HISS run on model 2 of the a-HfO₂/a-SiO₂ interface with a nearby oxygen vacancy, 5.3 Å into the amorphous SiO2 from interface 1, total charge 0, reaction: Si-Si + HF → Si-F + H-Si (remark: one path at one site in one model; not checked against measurements) finished: energy of the initial state relative to the neutral site alone and HF in the gas = -0.22 eV, energy of the transition state relative to the neutral site alone and HF in the gas = 1.19 eV, energy of the final state relative to the neutral site alone and HF in the gas = -2.39 eV
RPBE run on a regular Si-O bond near the interface of SiO2 on the polar faces of 4H-SiC, 1.7 Å into the amorphous SiO2 from interface 1, the Si face, (0001), of 4H-SiC against SiO2, total charge 0, reaction: among the atoms of Si-O + HF, a step that breaks F-H and forms Si-F and O-H (remark: one path at one site in one model; not checked against measurements) finished: energy of the initial state relative to the neutral site alone and HF in the gas = 1.01 eV, energy of the final state relative to the neutral site alone and HF in the gas = 1.74 eV
r2SCAN+rVV10 run on normal Al–O bond near the Al₂O₃/Ge interface on the (001) face, 0.9 Å into the amorphous Al2O3 from interface 1, the upper (001) face of Ge against Al2O3, total charge 0, reaction: Al-O + HF → Al-F + H-O (remark: one path at one site in one model; not checked against measurements) finished: energy of the initial state relative to the neutral site alone and HF in the gas = -0.64 eV